barium gallium germanide BaGaGe in P6_3/mmc, no. 194 / r²SCAN / D_calc 5.55 g/cm^3 / E_compound − E_competing phases -6 meV/atom / cohesive energy of the solid 3.56 eV/atom / D(E_F) 0.45 per eV per atom
magnesium mercury zinc selenide Mg2HgZnSe4 in I-42m, no. 121 / HSE / computed band gap E_g 2.10 eV